Q: What does r2SCAN+rVV10 give for a surface Si atom (bonded to 3 Co and 3 Si, and to O of the adsorbate; 0.1 Å below the adsorbate-free surface's top heavy atom) beside intact adsorbed Mo(CO)6 on bare CoSi2(111), ending in a Si-Co-Si trilayer (coverage 0.91 per nm²) (remark: at best metastable, as a reacted form is lower)?
A: The d$_{min}$(Si–Co) is 2.21 Å, the maximum Si–Co bond length is 2.32 Å, the lower end of the Si–Si bond-length range is 2.50 Å, the largest bond length d(Si–Si) is 2.60 Å and the length of the Si-O bond to the adsorbed species is 1.80 Å.